[r2SCAN] orthorhombic gadolinium yttrium oxide (Gd7YO12) [I212121], temp. 300 K: frequency below which heat is carried (50%) = 45 cm-1, frequency below which heat is carried (90%) = 92 cm-1
[r2SCAN] tetragonal copper indium gallium sulfide (Cu2InGaS4) [I-4]: rms displacement along one axis (In, 0 K) = 4.1 pm, rms displacement along one axis (In, 300 K) = 9.9 pm
[r2SCAN] orthorhombic calcium yttrium sulfide (CaY2S4) [Pnma] (remark: without LO-TO splitting): highest zone-center phonon = 340 cm-1
[r²SCAN with spin–orbit coupling] rhombohedral Bi2GeSe4 [R-3m], CB electrons (remark: The undoped crystal's own electrons and holes change the coefficient by 10 μV/K or more up to 10¹⁹ per cm³ at 600 K and up to 10¹⁹ at 900 K, and the second set's often at heavier doping and lower temperature too. Those values, of which some even have their sign reversed, hang on the gap, and on giving electrons and holes the same relaxation time. r2SCAN usually makes a gap too narrow. HSE06 gives these bands a gap of 0.33 eV): Seebeck coefficient at 600 K (doping 1e+18 per cm³) = -61 μV/K, Seebeck coefficient at 600 K (doping 1e+19 per cm³) = -196 μV/K, Seebeck coefficient at 600 K (doping 1e+20 per cm³) = -99 μV/K
[r²SCAN with spin–orbit coupling] triclinic tantalum sulfide (Ta3S5) [P1], valence-band holes (remark: The undoped crystal's own electrons and holes change the coefficient by 10 μV/K or more up to 10²⁰ per cm³ at 300 K, up to 10²⁰ at 600 K and up to 10²⁰ at 900 K, and the second set's often at heavier doping and lower temperature too. Those values hang on the overlap, and on giving electrons and holes the same relaxation time. r2SCAN can close a real gap. HSE06 gives these bands no gap): Seebeck coefficient at 900 K (doping 1e+18 per cm³) = 47 μV/K, Seebeck coefficient at 900 K (doping 1e+19 per cm³) = 49 μV/K, Seebeck coefficient at 900 K (doping 1e+20 per cm³) = 65 μV/K, Seebeck coefficient at 900 K (doping 1e+21 per cm³) = 83 μV/K
[r2SCAN] beta-FeP4 [C2/c]: electron Frohlich coupling = 0.180, electron polaron binding = 8.5 meV, hole Frohlich coupling = 0.224, hole polaron binding = 11 meV, hole polaron mass = 1.0 m_e, mean longitudinal polar phonon = 47 meV
[r2SCAN] monoclinic boron oxyfluoride [Cm] (remark: signs depend on the cell's orientation): second-harmonic coefficient (d32) = -0.91 pm/V, second-harmonic coefficient (d12) = -0.77 pm/V, second-harmonic coefficient (d11) = 0.43 pm/V, second-harmonic coefficient (d13) = 0.39 pm/V, second-harmonic coefficient (d33) = 0.23 pm/V, second-harmonic coefficient (d31) = 0.22 pm/V
[r2SCAN] monoclinic strontium chromium oxide (Sr2CrO5) [C2/m]: strongest infrared line = 857 cm-1, strongest infrared line's intensity = 867 km/mol, total infrared intensity = 4392 km/mol, highest polar longitudinal frequency = 993 cm-1
[r2SCAN] monoclinic calcium copper zirconium sulfide (Ca2Cu2ZrS5) [C2/m], temp. 300 K: lattice thermal conductivity (a) = 1.3 W/(m K), lattice thermal conductivity (b) = 2.7 W/(m K), lattice thermal conductivity (c) = 1.2 W/(m K)
[r2SCAN] D022 niobium trialuminide [I4/mmm]: rms displacement at 298 K (Nb, c) = 0.051 Å, rms displacement at 298 K (Nb, perpendicular to c) = 0.051 Å, rms displacement at 298 K (Al, c) = 0.078 Å, rms displacement at 298 K (Al, perpendicular to c) = 0.068 Å
[r²SCAN with spin–orbit coupling] InTeS [P21/c] (remark: The undoped crystal's own electrons and holes change the coefficient by 10 μV/K or more up to 10¹⁹ per cm³ at 300 K, up to 10²⁰ at 600 K and up to 10²⁰ at 900 K, and the second set's often at heavier doping and lower temperature too. Those values hang on the gap, and on giving electrons and holes the same relaxation time. r2SCAN usually makes a gap too narrow. HSE06 gives these bands a gap of 0.46 eV): undoped Seebeck coefficient with scattering by density of states (300 K) = -232 μV/K, undoped Seebeck coefficient with scattering by density of states (600 K) = -142 μV/K, undoped Seebeck coefficient with scattering by density of states (900 K) = -111 μV/K
[r2SCAN] tetragonal yttrium iridium silicide (YIrSi3) [I4mm]: resistivity at 300 K (a) = 26 μΩ cm, resistivity at 300 K (c) = 24 μΩ cm
[r2SCAN] triclinic lanthanum zirconium oxide (La4Zr3O12) [P-1]: rms displacement at 298 K (La, a) = 0.070 Å, rms displacement at 298 K (La, b) = 0.063 Å, rms displacement at 298 K (La, c) = 0.070 Å, rms displacement at 298 K (Zr, a) = 0.060 Å, rms displacement at 298 K (Zr, b) = 0.062 Å, rms displacement at 298 K (Zr, c) = 0.068 Å
[r²SCAN with spin–orbit coupling] Ru2Ge3 [Pbcn] (remark: The undoped crystal's own electrons and holes change the coefficient by 10 μV/K or more up to 10¹⁸ per cm³ at 600 K and up to 10¹⁹ at 900 K, and the second set's often at heavier doping and lower temperature too. Those values hang on the gap, and on giving electrons and holes the same relaxation time. In the DFT code and without spin-orbit coupling, HSE06 gives these bands a gap of 0.87 eV): undoped conductivity over relaxation time (a, 300 K) = 7.5e-05 ×10¹⁸ per Ω m s, undoped conductivity over relaxation time (a, 600 K) = 0.033 ×10¹⁸ per Ω m s, undoped conductivity over relaxation time (a, 900 K) = 0.28 ×10¹⁸ per Ω m s, undoped conductivity over relaxation time (b, 300 K) = 0.00016 ×10¹⁸ per Ω m s, undoped conductivity over relaxation time (b, 600 K) = 0.071 ×10¹⁸ per Ω m s, undoped conductivity over relaxation time (b, 900 K) = 0.61 ×10¹⁸ per Ω m s
[r²SCAN with spin–orbit coupling] rhombohedral Ca3GeN3 [R-3] (remark: The undoped crystal's own electrons and holes change the coefficient by 10 μV/K or more up to 10¹⁸ per cm³ at 600 K and up to 10¹⁹ at 900 K, and the second set's often at heavier doping and lower temperature too. Those values, of which some even have their sign reversed, hang on the gap, and on giving electrons and holes the same relaxation time. r2SCAN usually makes a gap too narrow. HSE06 gives these bands a gap of 1.26 eV): undoped conductivity over relaxation time (600 K) = 0.0037 ×10¹⁸ per Ω m s, undoped conductivity over relaxation time (900 K) = 0.081 ×10¹⁸ per Ω m s
[r2SCAN] Nd2Tc2O7 [Fd-3m]: mean phonon frequency (Nd) = 131 cm-1, mean phonon frequency (Tc) = 242 cm-1, mean phonon frequency (O) = 423 cm-1